Computed values

PtCu3 (space group C2/m), (010) slab, 8.1 Å film | PET-MAD-S 1.6 (machine-learned potential) | E_surf: 2.0 J m-2
AgAl (space group P2/m), (100) surface, 13.5 Å film | PBE+D3 (remark: doubtful: it includes the strain energy of another functional's geometry) | E_surf: 1.4 J m-2
galena (lead sulfide) (space group Fm-3m), (001) slab, 9.0 Å film | WC | E_surf: 0.4 J m-2
ordered Mg0.2Zn0.8O (space group I4/mmm), (110) slab, 6.4 Å film | r2SCAN | E_surf: 0.9 J m-2
titanium disulfide (space group Pca2_1), (010) slab, 11.8 Å film | PET-MAD-S 1.6 (machine-learned potential) | E_surf: 0.3 J m-2
θ-Al2O3 (space group C2/m), (110) surface, 8.6 Å film | PBEsol (remark: doubtful: it includes the strain energy of another functional's geometry) | E_surf: 2.2 J m-2; vs experiment: Al2O3 (phase not stated): mean surface energy = 0.905 J/m² (face)
dhcp gold, (0001) slab, 16.8 Å film | MACE-MPA-0 (machine-learned potential) | E_surf: 0.7 J m-2; vs experiment: Au (Fm-3m): mean surface energy = 1.35 J/m²
tantalum tetratelluride (space group P4/mcc), (100) slab, 13.3 Å film | PET-MAD-S 1.6 (machine-learned potential) | E_surf: 0.1 J m-2
ordered W0.25Mo0.75 (space group C2/m), (100) slab, 8.9 Å film | r2SCAN | E_surf: 3.1 J m-2
ordered Ga0.75Al0.25As (space group Cm), (010) slab, 4.0 Å film | LDA | E_surf: 0.7 J m-2
ordered CoGe0.5Si0.5 (space group P2_1), (100) slab, 9.1 Å film | PBEsol (remark: doubtful: it includes the strain energy of another functional's geometry) | E_surf: 1.8 J m-2
Ta2NbRu3 (space group P4/mmm), (110) slab, 6.5 Å film | PBE | E_surf: 2.3 J m-2